First-principles data

WC predicts that LaSc2Ga3 [P4/mmm] (+1.6% biaxial strain in the (001) plane) has a density of states within about 0.2 eV of the Fermi energy of 0.543 states/eV per atom. r²SCAN gives Cu<sub>3</sub>AuAl<sub>4</sub> intermetallic [P4/mmm, no. 123] (keeping the Rh<sub>3</sub>AuAl<sub>4</sub> lattice) a density of states within about 0.2 eV of the Fermi energy of 0.257 states/eV per atom.